Computed values

Ti2Co3Ni intermetallic [R-3m, No. 166], manganese on the titanium site (Mn_Ti), site fraction 1/8 by HSEsol -> spin polarization near the Fermi level -23.59 %, total spin magnetic moment of the cell 15.51 μB, maximum spin magnetic moment on a single atom 4.086 μB
monoclinic BaIrO3 [C2/m] by DFT-r2SCAN (remark: doubtful: the average over energy may be far from the value at the Fermi level itself, and can even change the other way) -> spin polarization near the Fermi level -37.92 %
KRuPb2O6 [P21/c], (010) surface, 9.4 Å film by DFT-PBEsol (remark: doubtful) -> spin polarization near the Fermi level 23.91 %
Ag2NiGaF8 (silver nickel gallium fluoride) [Cmmm, No. 65], (010)-oriented surface, film 3.7 angstroms in thickness by DFT-PBEsol (remark: doubtful) -> spin polarization near the Fermi level -21.75 %
IrRhAl4 intermetallic, (010) film, about 7 Å thick, orientation given in the ordered crystal's axes, with cobalt in place of the outermost aluminum by DFT-HSE06 (remark: doubtful) -> spin polarization near the Fermi level 10.13 %
Ni9In2Sn intermetallic [P4/mmm, No. 123], palladium on the nickel site (Pd_Ni) (site 1 of 4), site fraction 1/36 by DFT-r2SCAN -> spin polarization near the Fermi level -45.37 %
Sc3FeC3 [Cmcm], neutral Fe vacancy, 28-atom cell by DFT-PBEsol (remark: doubtful: the cells may be in different spin or electronic states, so their differences needn't come from the stated change) -> spin polarization near the Fermi level 4.68 %, total spin magnetic moment of the cell 2.342 μB, maximum spin magnetic moment on a single atom 0.740 μB
Heusler Co2FeGe by BLYP (remark: doubtful) -> spin polarization near the Fermi level -67.14 %
Fe2Co2Al7 intermetallic [C2/m, No. 12], (100)-oriented surface, film 8.9 angstroms in thickness by DFT-r2SCAN (remark: doubtful) -> spin polarization near the Fermi level -16.37 %
ScHfRuCo [F-43m], Ir substituting for Co, 1 in 8 by DFT-HSE06 -> spin polarization near the Fermi level 9.87 %, maximum spin magnetic moment on a single atom 1.625 μB
KLaFe2O6 [P4/mmm] by DFT-PBEsol (remark: doubtful) -> spin polarization near the Fermi level -32.58 %
(100)-oriented VSiSb surface [P4/nmm, No. 129], film 5.3 angstroms in thickness by DFT-PBEsol -> spin polarization near the Fermi level -15.95 %, maximum spin magnetic moment on a single atom 0.907 μB
GdPt2Ge2 (gadolinium platinum germanide) [P4/nmm, No. 129], (100)-oriented surface, film 4.3 angstroms in thickness by DFT-PBEsol -> spin polarization near the Fermi level -18.41 %, maximum spin magnetic moment on a single atom 6.899 μB
FeNi2InC (iron nickel indium carbide) [P4/mmm, No. 123], neutral indium vacancy (V_In), simulation box of 30 atoms by DFT-PBEsol (remark: not the ground state) -> spin polarization near the Fermi level -3.93 %
MnCoPtAl intermetallic [F-43m, No. 216], (110)-oriented surface, film 6.3 angstroms in thickness by DFT-PBEsol (remark: doubtful) -> spin polarization near the Fermi level -13.19 %
Ni4Pd3Al intermetallic [Fmmm, No. 69] by DFT-r2SCAN -> spin polarization near the Fermi level -56.25 %, maximum spin magnetic moment on a single atom 0.650 μB
Hg2CuTi-type CoMn2Ge, lead on the cobalt site (Pb_Co), site fraction 1/8 by DFT-PBEsol (remark: doubtful: the cells may be in different spin or electronic states, so their differences needn't come from the stated change) -> spin polarization near the Fermi level 34.43 %, total spin magnetic moment of the cell 23.07 μB, maximum spin magnetic moment on a single atom 2.776 μB
NiCu3Al intermetallic [R3m, No. 160] by OFR2 (remark: doubtful) -> spin polarization near the Fermi level -10.13 %
K2IrO4 (potassium iridium oxide) [C2/m, No. 12], (001)-oriented surface, film 5.8 angstroms in thickness by DFT (LDA) (remark: doubtful: the smearing may have much effect on the result) -> spin polarization near the Fermi level 82.11 %, maximum spin magnetic moment on a single atom 0.386 μB
DyAl3 intermetallic, (111) film, ca. 7 Å thick, outermost dysprosium exchanged for lanthanum by DFT (LDA) (remark: doubtful) -> spin polarization near the Fermi level -53.80 %
AmSb [R-3m], Y substituting for Am, 1 in 14 by DFT-PBEsol -> spin polarization near the Fermi level 6.72 %, total spin magnetic moment of the cell 6.309 μB, maximum spin magnetic moment on a single atom 6.217 μB
Hf2VSe6 (hafnium vanadium selenide) [R-3, No. 148] by r²SCAN+D3(BJ) -> spin polarization near the Fermi level 71.03 %, maximum spin magnetic moment on a single atom 1.544 μB
Y2NbFeSi2 (yttrium niobium iron silicide) [P-4m2, No. 115] by DFT-r2SCAN -> spin polarization near the Fermi level 2.56 %, maximum spin magnetic moment on a single atom 2.794 μB
CoPt3 [P4/mmm], (110) surface, 7.7 Å film by MS-PBEl -> spin polarization near the Fermi level -5.81 %, maximum spin magnetic moment on a single atom 2.154 μB